First-principles data

According to r2SCAN + dilute-defect thermodynamics, Mo5Si3 (space group I4/mcm) (0.2 at.% excess Mo) (remark: this method missed its lab check on diffusion in compounds; a lower path may exist) has an effective activation energy for Mo-vacancy-mediated diffusion in the basal plane at 300 °C (formation + migration) of 6.11 eV, an effective activation energy for Si-vacancy-mediated diffusion in the basal plane at 300 °C (formation + migration) of 6.56 eV, a Q_eff ⊥ c (300 °C, Mo antisite-vacancy pair, formation + migration) of 4.92 eV, a Q_eff ⊥ c (300 °C, Si antisite-vacancy pair, formation + migration) of 8.74 eV and an effective activation energy for divacancy-mediated diffusion in the basal plane at 300 °C (formation + migration) of 5.35 eV.